Calculated properties

When LiNCO (R3m) is calculated with GW (G0W0 from r2SCAN), the computed bandgap is 8.08 eV.
We ran HSE06 on hexagonal InGaO3 (P63/mmc) (+1.5% shear strain between [1-100] and [0001]) and found that its computed bandgap is 3.29 eV. In the lab, unstrained InGaO3 (β-Ga2O3 type, C2/m) shows a band gap of 3.3 eV (approximate).
We ran PBEsol on Be4CdS3Te2 (Imm2) (sheared by +1.12% between the [001] and [100] axes) and found that its computed bandgap is 0.73 eV.
We ran HSE06+D3(BJ) on C16H16N2Se4 (P-1) and found that its computed bandgap is 2.10 eV.
We ran HSE06 on AlZnNi4Ti2 (P-3m1) (-2.4% uniaxial deformation along [1-100]) and found that its computed bandgap is 0.00 eV.
We ran r2SCAN+D3(BJ) on GaSF (P3m1) (pressure: 1 GPa) and found that its computed bandgap is 3.87 eV.
We ran HSE12s+SOC on IrSr2 (I4/mcm) and found that its computed bandgap is 0.00 eV.
When SnAl2CdO6 (P-3m1) is calculated with HSE06, the computed bandgap is 0.40 eV.
When SnIn2GeO7 (Cm) is calculated with HSE06, the computed bandgap is 3.43 eV.
We ran LDA on Ir3UB2 (P6/mmm) (+1.5% uniaxial deformation along [0001]) and found that its computed bandgap is 0.00 eV. When unstrained Ir3UB2 (phase not stated) is measured, the band gap is 0 eV (a metal, no gap).
When Cs4F3Br (Pmmm) is calculated with HSE06, the computed bandgap is 5.74 eV.
When Sr3Au6Zn3AlGa2 (F222) (-1.5% biaxial strain in the (010) plane, other dimensions held) is calculated with r²SCAN, the computed bandgap is 0.00 eV.